DFT results

Formula	Theory	Remark	Result
cubic YZn(100) on top of cubic CaO(100), lattice match 2	r2SCAN+rVV10	this method failed a lab check: work of separation	interface separation energy 1.58 J/m²
TiSi2(010) (Cmcm) on top of hexagonal Mg(0001)	r2SCAN+rVV10	-	interface separation energy 1.95 J/m²; shortest distance across the interface 2.72 Å; work function difference (TiSi2 minus Mg) 0.0647 eV